Calculated properties

α-Al2O3, Pt_Al defect, charge -2, spin 1/2, about C1 symmetry, nucleus: O with 4 Al at 1.86 to 2.01 Å, 2.9 Å from the atom with the most spin by r2SCAN on HSE06 geometries (remark: this charge is never the stable one) -> ¹⁷O quadrupolar coupling constant CQ 2.25 MHz, net unpaired spin inside the atomic Voronoi polyhedron 0.031 electrons
beta-Ga2O3 (space group C2/m), Be on Ga's site next to In on Ga's site, charge 0, spin 1/2, on the Ga site with 4 O at a mean 1.84 Å and the Ga site with 6 O at a mean 2.00 Å, about C1 symmetry, nucleus: O with 1 Be at 1.61 Å and 2 Ga at 1.83 to 1.94 Å, 2.55 Å from the atom with the most spin by r2SCAN on HSE06 geometries -> ¹⁷O quadrupolar coupling constant CQ 4.43 MHz, net unpaired spin inside the atomic Voronoi polyhedron 0.091 electrons